Computed values

formula	method	remark	result
ZnGa₂Te₄(100) on a Si(100) substrate	r2SCAN+rVV10 with HSE06 band edges	-	valence band offset of ZnGa₂Te₄ with respect to Si 0.116 eV; conduction band offset of ZnGa₂Te₄ with respect to Si 0.540 eV
bilayer with W₀.₇₅Mo₀.₂₅Se₂ on top of WSi₂N₄	r2SCAN+rVV10 with HSE06 band edges	this method failed a lab check: barrier for holes	valence band offset of WSi2N4 with respect to W0.75Mo0.25Se2 -0.373 eV
Fm-3m Au(111) on Pm-3m CsBr(110)	r2SCAN+rVV10	this method failed a lab check: work of separation	separation work 0.454 J m⁻²
film of monoclinic Ga₂O₃(100) on AgGaTe₂(103)	r2SCAN+rVV10	-	separation work 0.365 J m⁻²; shortest interfacial contact distance 1.95 angstrom; interfacial dipole energy -0.246 eV
film of tetragonal MoO₂(101) on GaP(110)	r2SCAN+rVV10	-	shortest interfacial contact distance 1.67 angstrom; interfacial dipole energy -1.01 eV
La₂O₂S(0001) on a hexagonal MoTe₂(0001) substrate	r2SCAN+rVV10 with HSE06 band edges	-	valence band offset of La₂O₂S with respect to MoTe₂ -0.548 eV; conduction band offset of La₂O₂S with respect to MoTe₂ 2.33 eV
film of InGaO₃(10-12) on RbSmO₂(10-11)	r2SCAN+rVV10	-	separation work 1.17 J m⁻²; shortest interfacial contact distance 1.90 angstrom; interfacial dipole energy 3.51 eV
Pm-3m NbRh3(110) on Cc Cu2GeSe3(010)	r2SCAN+rVV10 with HSE06 band edges	this method failed a lab check: a barrier's change between two metals on one substrate	electron barrier height 0.124 eV; hole barrier height 0.359 eV